| Crystal | Space group | System | Theory | Remark | Result |
|---|---|---|---|---|---|
| gaseous Co(CO)(NO)(PF3)⁻ | - | doublet, anion of: carbonyl(nitrosyl)(trifluorophosphine)cobalt | ωB97X-D3(BJ) | - | Hirshfeld spin population on the nitrosyl ligand 1.27; Hirshfeld spin population on the trifluorophosphine ligand 0.17 |
| Σ51 (117)[1-10] symmetric tilt grain boundary in rock-salt TiN | - | - | RPBE | not checked against measurements | separation work 1.09 J m⁻² |
| Si(110) surface covered with adsorbed hydrogen | - | reaction SnH4(g) + H* → SnH3* + H2(g) (exchange with a surface group; the molecule's Sn atom gives one of its own H atoms to the leaving group, and takes the surface's) at a surface Si atom, A = 1.25 nm² per surface cell | transition-state theory on r2SCAN+rVV10 | not checked against measurements | log10 of the number of barrier crossings per second per free site from the gas at 1 Torr, 400 °C -9.4; log10 of the number of barrier crossings per second per free site from the gas at 1 Torr, 600 °C -6.1; log10 of the number of barrier crossings per second per free site from the gas at 1 Torr, 800 °C -4.0; log10 of the number of barrier crossings per second per free site from the gas at 1 Torr, 1000 °C -2.5 |
| rupture by the aqueous HF₂⁻ anion of the silicon-silicon bond in the Si(OSiH₃)₂(SiH₃)-SiH₃ cluster used to model silicon covered by its native oxide | - | 3 additional explicit H₂O, etchant at 1 mol L⁻¹, associative reaction path | ωB97M-V/SMD//B3LYP-D4 | this method missed its lab check; the change with temperature is unreliable; B3LYP-D4 and ωB97M-V disagree, so the saddle may be misplaced | Gibbs free energy barrier at 80 °C (largest rise from the reactants or any preceding minimum) 68.1 kJ/mol; log10(k_Eyring/s⁻¹) per bond at 80 °C with 1 mol/L etchant 2.8 |
| N atom transfer from adsorbed HCN to the Si-terminated C54-TiSi₂(111) surface, leaving CH* | - | - | optB88-vdW//rev-vdW-DF2 | the same calculation in rev-vdW-DF2 missed its lab check | E_a from the adsorbed reactant 1.10 eV; E_TS relative to the gas-phase reactant -0.58 eV |
| amorphous InGaO_x (In/Ga = 3/1) | - | O atom (bonded to 2 In and 1 Ga; to 2 In and 2 Ga without the defect; 3.25 Å from the defect) at an O vacancy holding two H (charge +2; as one H on metal and a hydroxyl; the missing O was bonded to 1 In and 2 Ga; nearest metals Ga at 1.7 Å, Ga at 2.2 Å, In at 2.4 Å, In at 3.2 Å and Ga at 3.4 Å) | LAK on r2SCAN geometries | such values missed their lab check; a learned potential made the glass; includes a lasting rearrangement of the glass | C_Q (e²qQ/h) of ¹⁷O 4.30 MHz |
| Al-for-W substitution in a freestanding 2H-phase WSe₂ monolayer | - | - | hybrid DFT (HSE06) | such values missed their lab check | (−1/−2) charge transition level above the VBM 1.97 eV; (−1/−2) charge transition level below the CBM 0.11 eV; absolute (-1/-2) transition level (vacuum level = 0) -3.50 eV |
| amorphous Al₂O₃ film surface with an areal OH density of 7.2/nm² | - | reaction [C5H7O2]* + MoOCl4 → Cl* + [C5H7O2]MoOCl3* at a full inhibitor layer of acetylacetone (enol) (bound by Hacac + OH* → C5H7O2* + H2O; 3.6 per nm²), surface cell area 1.11 nm², p = 10 Pa | transition-state theory on rev-vdW-DF2//r2SCAN+rVV10 | not checked against measurements; a higher saddle may lie on the way; a product has no bond to the surface, and might desorb; an unconfirmed saddle; one patch of a glass that a learned potential made; the adsorbed precursor is ionized, so this holds only at about one per cell; the slab has a lower form; with estimated vibrations | log10 of the net rate per site in s⁻¹ at 250 °C, ignoring competing reactions -23.9; log10 of the net rate per site in s⁻¹ at 400 °C, ignoring competing reactions -18.7; log10 of the net rate per site in s⁻¹ at 550 °C, ignoring competing reactions -15.4 |
| an isolated pair of neutral Rb and I atoms | - | lowest electronic state found, relative to the separate atoms | scalar-relativistic MP2 | not checked against measurements | potential energy of interaction with the atoms 0.9 Å apart 385.3 eV; potential energy of interaction with the atoms 1 Å apart 256.3 eV; potential energy of interaction with the atoms 1.1 Å apart 176.4 eV; potential energy of interaction with the atoms 1.2 Å apart 123.7 eV; potential energy of interaction with the atoms 1.3 Å apart 87.18 eV; potential energy of interaction with the atoms 1.4 Å apart 61.35 eV |
| reaction of Rh(CH₂CHCH₂)₃ with HI to form Rh(CH₂CHCH₂)₂I and CH₃CHCH₂ in the gas phase | - | - | ωB97X-D3(BJ) | - | entropy of activation at 298 K with respect to the free reactants (singlet channel, 1 bar standard state) -151.8 J/(mol K); change in zero-point energy on going from the free reactants to the singlet transition state 2.9 kJ/mol |
| (0001) surface of ruthenium with every fcc hollow occupied by one hydrogen atom | - | Ti atom (in C8H25N4Ti, which has no bond to the surface; bonded to 4 N) of reacted Ti(NMe2)4 (turned into C8H25N4Ti (with H from the slab, with no bond to the surface)), surface coverage 0.99 nm⁻² | PBEsol ΔSCF on r2SCAN+rVV10 geometries | not checked against measurements; other products may be lower; a charge-transfer final state, so the main line may lie higher; less sure for a transition metal in a compound | core-level Ti 2p3/2 binding-energy shift (relative to Ti bonded to 4 N in gaseous Ti(NMe2)4, after adding the adsorbate-free surface's work function) 0.18 eV |
| aqueous conversion of [Cu(C2H4NO2)2]⁻ (distorted T-shaped, singlet, ligand bound by 2 amine N and 1 carboxyl O) to [Cu(C2H4NO2)2]⁻ (seesaw, singlet, ligand bound by 2 amine N and 2 carboxyl O) | - | ligand, in any protonation state: glycinate | LC-ωPBE-D3(BJ)/SMD//B3LYP-D4 with no outer waters | not checked against measurements | ΔG⦵ at 25 °C -1.8 kJ/mol |
| amorphous 5:1:6 indium-gallium-zinc oxide | - | O atom (bonded to 2 In and 2 Zn at 1.98 to 2.18 Å), quenched structure 4, no defects | LAK on r2SCAN geometries | such values missed their lab check; a learned potential made the glass | C_Q (e²qQ/h) of ¹⁷O 3.28 MHz |
| AlRu | Pm3̄m | Al-site Ru at the (110) generalized stacking fault, at the energy maximum along the [001] slip path, | RPBE on r2SCAN geometries | not checked against measurements; the reference site may not be converged; the straight path's top, though a path that relaxes sideways is lower | segregation energy at the site closest to the fault plane (negative = bound) 0.730 eV; minimum segregation energy among sites near the fault, negative if attractive 0.015 eV |
| wurtzite AlN | P63mc | vacancy on N's site, charge +1, no free-carrier scattering, 1e20 defects/cm³, 300 K, relaxation-time approximation | PBEsol (partly with r2SCAN force constants) + T-matrix and Boltzmann transport | the same calculation in r2SCAN missed its lab check on dopants that give free carriers; the defect's scattering is probably a little low; a lower structure may have been missed; this charge state may not be the stable one | frequency below which phonons contribute 50% of κ_L 3.4 THz; cutoff phonon mean free path for 50% accumulation of κ_lat 520 nm |
| Ir₃LuB₂ | P6/mmm | structure optimized with r2SCAN | HSE06 + Boltzmann transport with a constant relaxation time | the same calculation in r2SCAN missed its lab check on Hall coefficients for a constant mean free path; the mean Hall coefficient's sign depends on the scattering that is assumed; so anisotropic that a polycrystal's value can lie far from the mean | ordinary R_H (B ∥ a, B → 0, 295 K) 4.66 ×10⁻¹⁰ m³/C; low-field ordinary Hall coefficient R_H at 295 K for B ∥ c -0.823 ×10⁻¹⁰ m³/C; direction-averaged ordinary low-field Hall coefficient R_H at 295 K (negative for electrons) 2.83 ×10⁻¹⁰ m³/C |